First-principles data

We ran r2SCAN+rVV10 on the reaction SiH2Cl2(g) + Cl* → H* + SiHCl3(g) (exchange with a surface group; the two bonds swap partners) at a surface Ge atom on Cl-covered Ge(111) (1.25 nm² cell) (remark: not checked against measurements) and found that its binding energy before reaction (negative if bound) is -0.24 eV, its net reaction energy including product desorption, from separated reactants to separated products is -0.34 eV, its energy of the adsorbed products relative to the separated reactants, before desorption is -0.62 eV and its product desorption energy is 0.28 eV.
When the reaction SiH3Cl(g) → SiH3* + Cl* (dissociative adsorption) at neighbouring atoms of two dimers in one row (bare Si and bare Si) on otherwise H-covered Si(001)-2×1 (2.36 nm² cell) is calculated with r2SCAN+rVV10 (remark: not checked against measurements), the binding energy before reaction (negative if bound) is -0.31 eV and the energy change on going from the separated reactants to the product is -2.54 eV.
We ran RPBE//r2SCAN+rVV10 on the etch step (*Ge)2(*GeH)Si(OH) + H2O(g) → (*Ge)(*GeH)Si(OH)2 + *GeH (H2O breaking the Si-Ge back bond) on Si0.5Ge0.5(100)-(2×1), with one H on each dimer atom (at the Si that starts bonded to O at 1.66, Ge at 2.39, Ge at 2.39 and Ge at 2.46 Å, whose 2.39 Å bond breaks, 1.22 nm² cell) (remark: not checked against measurements; one random arrangement of the alloy) and found that its binding energy of the reactant to the surface (negative if bound) is -0.16 eV, its E_rxn (product minus isolated reactants) is 0.14 eV and its reaction energy ΔE at the best site identified (product minus isolated reactants) is 0.10 eV.
When the etch step (*N)2(*NH)Si(OH) + HF(g) → (*N)(*NH)SiF(OH) + *NH (HF breaking the Si-N back bond (to *N)) on β-Si₃N₄(0001) surface with 6.0 NH₂ groups and 6.0 NH groups per nm² (periodic slab with a lateral area of 1.50 nm²) is calculated with RPBE//r2SCAN+rVV10 (remark: not checked against measurements), the binding energy of the reactant to the surface (negative if bound) is -0.39 eV, the E_rxn (product minus isolated reactants) is 0.41 eV and the reaction energy ΔE at the best site identified (product minus isolated reactants) is 0.22 eV.
We ran r2SCAN+rVV10 on the etch step (*O)2SiF2 + PF3(g) → (*O)SiF3 + *OPF2 (PF3 breaking the Si-O back bond) on α-quartz SiO2(0001) with 9.7 geminal silanols per nm² (1.44 nm² cell) (remark: not checked against measurements) and found that its binding energy of the reactant to the surface (negative if bound) is -0.27 eV, its E_rxn (product minus isolated reactants) is 1.51 eV and its reaction energy ΔE at the best site identified (product minus isolated reactants) is 1.01 eV.
When the reaction SiHCl(g) + H* → SiH2Cl* (insertion in a surface bond) at a surface Si atom on H-saturated 4H-SiC(0001) (0.98 nm² slab cell) is calculated with r2SCAN+rVV10 (remark: not checked against measurements), the binding energy before reaction (negative if bound) is -0.47 eV and the energy change on going from the separated reactants to the product is -2.05 eV.
When the reaction HfCl4 → HfCl3* + Cl* (dissociative adsorption) on bare InP(110) (1.47 nm² cell) is calculated with r2SCAN+rVV10 (remark: not checked against measurements), the binding energy before reaction (negative if bound) is -1.48 eV and the energy change on going from the separated reactants to the product is -1.07 eV.
We ran HSE06-D3(BJ)//r2SCAN+rVV10 on the reaction Ga(C2H5)3(g) → Ga(C2H5)2* + C2H5* (dissociative adsorption; Ga(C2H5)2 goes to the As atom and C2H5 to the Ga atom) at a threefold atom at the trench's edge and the dimer atom that it bears (bare Ga and bare As) on clean β2(2×4) reconstruction of GaAs(001) (2.55 nm² slab cell) (remark: not checked against measurements) and found that its binding energy before reaction (negative if bound) is -1.30 eV and its energy change on going from the separated reactants to the product is -1.95 eV.
When the ligand transfer O* + Hacac → O-H* + acac*, which hands acac to a top Ga atom (originally bonded to 3 O) on clean (010)-oriented β-Ga₂O₃ slab (lateral cell area of 1.37 nm²) is calculated with RPBE//r2SCAN+rVV10 (remark: not checked against measurements; the surface is metastable, as it has a lower form), the initial-state adsorption energy E_ads (negative values indicate binding) is -0.31 eV and the energy change from the separated reactants to the product is -1.70 eV.
When the etch step CH3F(g) → CH3 (on 1 O) + F (on 1 In and 1 Zn) (CH3F breaking its C-F bond) on bare amorphous InGaZnO4 (1.16 nm² cell) is calculated with rev-vdW-DF2//r2SCAN+rVV10 (remark: not checked against measurements; one patch of a glass that a learned potential made), the initial-state adsorption energy E_ads (negative values indicate binding) is -0.67 eV and the energy change from the separated reactants to the product is -0.42 eV.
We ran HSE06-D3(BJ)//r2SCAN+rVV10 on the ligand transfer F* + SiCl4 → Cl* + SiFCl3, which hands Cl to a top Zn atom (originally bonded to 4 F and 1 O) on fluorinated w-ZnO(101̄0) (11.9 F/nm²) (lateral cell area of 1.34 nm²) (remark: not checked against measurements; the surface is metastable, as it has a lower form) and found that its initial-state adsorption energy E_ads (negative values indicate binding) is -0.56 eV, its reaction energy ΔE = E(separated products) − E(separated reactants) is -1.08 eV, its ΔE from separated reactants to adsorbed products, prior to desorption is -1.55 eV and its E_des of the gaseous product is 0.47 eV.
We ran HSE06-D3(BJ)//r2SCAN+rVV10 on the ligand transfer F* + SiCl4 → Cl* + SiFCl3, which hands Cl to a top La atom (originally bonded to 9 F) on LaF3(0001) (1.33 nm² cell) (remark: not checked against measurements; other bonds change too) and found that its initial-state adsorption energy E_ads (negative values indicate binding) is -0.76 eV, its reaction energy ΔE = E(separated products) − E(separated reactants) is -0.73 eV, its ΔE from separated reactants to adsorbed products, prior to desorption is -1.46 eV and its E_des of the gaseous product is 0.73 eV.
We ran RPBE//r2SCAN+rVV10 on the reaction Al(CH3)3(g) → Al(CH3)2* + CH3* (dissociative adsorption; Al(CH3)2 goes to the N rest atom and CH3 to the Ga adatom) at an adatom and the nearest rest atom (bare Ga and bare N) on clean GaN(0001̄) with a 2×2 Ga-adatom reconstruction (1.05 nm² slab cell) (remark: not checked against measurements) and found that its binding energy before reaction (negative if bound) is -1.21 eV and its energy change on going from the separated reactants to the product is -2.51 eV.
We ran HSE06-D3(BJ)//r2SCAN+rVV10 on the etch step *Zr + *OH + HBr(g) → *Zr-Br + H2O(g) (HBr turning OH into H2O; once the site has reacted with 1 HBr) on clean monoclinic ZrO₂(1̄11) surface (lateral cell area of 1.33 nm²) (remark: not checked against measurements) and found that its initial-state adsorption energy E_ads (negative values indicate binding) is -0.49 eV, its reaction energy ΔE = E(separated products) − E(separated reactants) is -0.55 eV, its ΔE from separated reactants to adsorbed products, prior to desorption is -0.98 eV and its E_des of the gaseous product is 0.43 eV.
We ran ωB97M-V//r2SCAN+rVV10 on the reaction O-H* + TiCl4 → O-TiCl3* + HCl (first ligand exchange) on OH-terminated amorphous Ta₂O₅ (4.7 OH/nm²) (1.27 nm² slab cell) (remark: not checked against measurements; one patch of a glass that a learned potential made) and found that its binding energy before reaction (negative if bound) is -1.19 eV, its net reaction energy including product desorption, from separated reactants to separated products is -0.76 eV, its E_rxn at the most stable site found (separated products vs. separated reactants) is -0.99 eV, its energy of the adsorbed products relative to the separated reactants, before desorption is -1.14 eV and its product desorption energy is 0.38 eV.
When the reaction C-H* + Hf(NMe2)4 → C-Hf(NMe2)3* + HNMe2 (ligand exchange on a hydrogen-ended surface) on diamond(111), with one H on each top C atom (0.88 nm² slab cell) is calculated with RPBE//r2SCAN+rVV10 (remark: not checked against measurements; crowded by its periodic images), the binding energy before reaction (negative if bound) is 0.68 eV.